DFT results

| Compound | Symmetry | System | Functional | Remark | E_m in the (010) plane (w/o ZPE) [eV] | Migration energy E_m within the (010) plane including zero-point energy [eV] |
|---|---|---|---|---|---|---|
| titanium disilicide | Cmcm, no. 63 | interstitial boron diffusion, on the way B takes a site of Si and pushes that atom out | r²SCAN | not checked against measurements; one hop wasn't confirmed by a DFT saddle, so a barrier may be higher; reaching this path from the most stable site may cost more | 1.52 | 1.47 |